{"formula": "trigonal Al₄PAs₂Sb(112̄0) surface", "sg": "P3m1, trigonal", "case": "6.1 Å thick", "xc": "PBE0@PBE", "computed smallest direct gap [eV]": 2.047}
{"formula": "rhombohedral zirconium tantalum carbide ZrTa₄C₅", "sg": "R3̄m, rhombohedral", "xc": "rev-vdW-DF2", "density of states within about 0.4 eV of the Fermi level [states/eV per atom]": 0.294}